In the lab, K3BAs2 (monoclinic, C2/c) shows a density of 2.468 g/cm³ (calculated from X-ray cell). Within SCAN, K3BAs2 (#136) is found to have a mass density of 2.28 g/cm^3. TaMoO4 (#109) was studied in DFT (r2SCAN), where its ΔEf equals -2.54 eV atom⁻¹. CoNi4Rh6Be4Al (P4/mmm) was studied in DFT (r2SCAN), where its mass density equals 9.03 g/cm^3, its energy relative to competing phases equals 42 meV per atom, its cohesive energy of the solid equals 5.10 eV atom⁻¹ and its density of states at the Fermi energy equals 0.56 per eV per atom. Ni2IrO5 (#52) was studied in r2SCAN+U, where its net spin moment equals 0.17 μ_B/atom. Within hybrid DFT (HSE06), BaThZr2ON4 (#123) is found to have a computed Eg^dir of 1.34 eV. Within DFT (r2SCAN), RuTe2 (Pa-3) is found to have a reaction energy for loss of solid Te of 0.58 eV per Te atom. Within DFT (r2SCAN), W3Pb (#129) is found to have a mass density of 16.26 g/cm^3, an energy relative to competing phases of 53 meV per atom, a cohesive energy of the solid of 6.63 eV atom⁻¹ and a density of states at the Fermi energy of 0.43 per eV per atom. Ba3RuO5 (#12) was studied in DFT (r2SCAN) (remark: the magnetic order is undecided), where its maximum local magnetic moment equals 1.09 μB, its volume magnetization μ0M equals 0.16 T, its unsigned degree of spin polarisation at EF equals 100 % and its FM stabilisation energy against the most favourable competing order equals 0.0 meV per magnetic atom. Within r2SCAN+rVV10, InAlSe2S (P3m1) is found to have a cell volume per atom of 24.2 Å3/atom. Within r2SCAN+rVV10, ZnInGaS4 (#11) is found to have a net spin moment of 0.00 μ_B/atom. Within r2SCAN+rVV10, RuIrTeO6 (#14) is found to have a mass density of 8.09 g/cm^3, an energy relative to competing phases of 21 meV per atom, a cohesive energy of the solid of 4.87 eV atom⁻¹ and a density of states at the Fermi energy of 0.16 per eV per atom. Within hybrid DFT (HSE06), La3YO6 (P-3m1) is found to have a computed Eg^dir of 5.08 eV and a computed band gap including spin-orbit coupling of 4.97 eV. Within DFT (r2SCAN), LaSc2Ge3 (#4) is found to have a net spin moment of 0.00 μ_B/atom. Within DFT (r2SCAN), GdCu3O3 (#167) is found to have a cell volume per atom of 14.4 Å3/atom. Within DFT (r2SCAN), Fe7Ta3O18 (#149) is found to have a computed Eg^dir of 1.35 eV. Within r2SCAN+U, Fe5In3O12 (#162) is found to have a stabilisation energy of non-collinear magnetic order with respect to the lowest-energy collinear order of 6.1 meV per magnetic atom, a stabilisation energy of non-collinear magnetic order at fixed crystal structure of 8.1 meV per magnetic atom, a noncoplanar energy gain ΔE vs. the lowest collinear or coplanar spin arrangement of 0.0 meV per magnetic atom, a stabilisation energy of the lowest-energy order found (collinear or non-collinear) with respect to the candidate's own magnetic order of 6.1 meV per magnetic atom, a spin-spin angle θij of the nearest noncollinear pair of 119 degrees and a ΔE = E(FM) − E(lowest order, noncollinear included) of 200 meV per magnetic atom.